1. AgGaSe2 [No. 115]: PET-MAD-S 1.6 (machine-learned potential) formation energy -0.5 eV per atom; vs observed: AgGaSe2 (I-42d): formation enthalpy = -239.4 kJ/mol (298 K, EMF)
2. Ti6PtGa [No. 200]: DFT-r2SCAN formation energy -0.5 eV per atom